DFT results

Task: estimate the evGW@r2SCAN result for the magnesium mercury sulfide MgHgS2 [Pmc21, no. 26].
Answer: calculated direct band gap 2.724 eV